Calculated properties

Formula, Theory, RPA bulk modulus [GPa]
stannite-type Cu2ZnSiTe4, the RPA on the bulk modulus (on r²SCAN's orbitals), 55.4